Computed values

the gas-phase acac-for-silyl exchange Cu(acac)2 + SiH₂Cl₂ → Cu(SiHCl₂)(acac) + Hacac (Hacac: acetylacetone (enol), acac: acetylacetonate) was studied in ωB97X-D3(BJ), where its reacting Cu-O bond length in reactant 1 equals 1.92 Å, its Mayer bond order in reactant 1 of the Cu–O bond involved in the reaction equals 1.16, its net charge on the Cu atom in reactant 1 by Hirshfeld partitioning equals 0.65 e, its R_H–Si (reacting bond in reactant 2) equals 1.47 Å and its Mayer bond order (MBO) of the reactive H–Si bond in the second reactant equals 0.94.